First-principles data

Calculations on BaRhPdSi2 (I-4m2) with DFT-r2SCAN yield an electrons per atom (filled shells, Si 3p) of 3.0 and a band centre from the Fermi level (filled shells, Si 3p) of -3.29 eV.

With DFT-r2SCAN, we obtain for InGa3O6 (P-1, triclinic) an electron density of states mass of 0.25 m_e, an effective density of conduction states at 300 K of 3.1e+18 per cm³, a distance to the next conduction band of 3.57 eV, a hole mass of 5.1 m_e, a hole density of states mass of 15 m_e and an effective density of valence states at 300 K of 1.4e+21 per cm³.

Calculations on Sr4PtAg3 (Pmm2, orthorhombic) with DFT-r2SCAN yield an interband ε2 (0.5 eV) of 29, an interband ε2 (0.75 eV) of 22, an interband ε2 (1 eV) of 18, an interband ε2 (1.25 eV) of 15, an interband ε2 (1.5 eV) of 14 and an interband ε2 (2 eV) of 11.

With DFT-r2SCAN, we obtain for La2MnZn3Ge4 (P-4m2) an electrons per atom (filled shells, La 5d) of 2.3, a band centre from the Fermi level (filled shells, La 5d) of -3.22 eV, an electrons per atom (filled shells, La 4f) of 0.2, a band centre from the Fermi level (filled shells, La 4f) of -1.96 eV, an electrons per atom (filled shells, Mn 3d) of 5.6 and a band centre from the Fermi level (filled shells, Mn 3d) of -3.38 eV.